Within rev-vdW-DF2, interstitial boron just below the aluminum-terminated (100) surface of NiAl (1.5 B atoms/nm², most stable site up to 2.15 Å deep) (remark: this method missed its lab check on pure metals; the clean slab may be magnetic; a host atom moved far off its site; metastable, as a structure with a displaced host atom lies lower) is found to have an absorption energy of B relative to BH$_{3}$(g) − 3/2 H$_{2}$(g) (negative = exothermic) of 0.70 eV.